- InGaZnO4 in a low-density amorphous state at 5.24 g/cm³, O atom (bonded to 2 In and 1 Zn; 3.95 Å from the defect) at interstitial H (charge +1; as a hydroxyl; nearest metals Zn at 2.4 Å, Zn at 2.5 Å, In at 2.7 Å, Ga at 3.5 Å and In at 3.6 Å): HSE06 on r2SCAN geometries (remark: such values missed their lab check; a learned potential made the glass) quadrupole coupling C_Q of ¹⁷O 4.06 MHz
- amorphous InGaZnO_x (In/Ga/Zn molar ratio 1/4/1), In atom (bonded to 5 O; to 6 O without the defect; 2.55 Å from the defect) at an O vacancy (charge 0; the missing O was bonded to 1 In and 2 Ga; nearest metals Ga at 1.3 Å, Ga at 1.7 Å, In at 2.5 Å, Ga at 3.1 Å and Ga at 3.4 Å): HSE06 on r2SCAN geometries (remark: such values missed their lab check, which had only other elements; a learned potential made the glass) quadrupole coupling C_Q of ¹¹⁵In 278 MHz